DFT results

Calculations on CrMnB4 (P6/mmm) (SL with (m, n) = (2, 2)) with RPA@PBEsol (remark: doubtful: it includes the strain energy of another functional's geometry) yield a formation energy per atom of -0.28 eV atom⁻¹.